formula	space group	system	theory	net spin magnetization integrated over the cell [μB]	largest atomic spin magnetic moment [μB]
rhombohedral CaBiO3	R3	point defect Na_Ca (site 2 of 2), 12.5% Na	SCAN+rVV10	0.999	0.061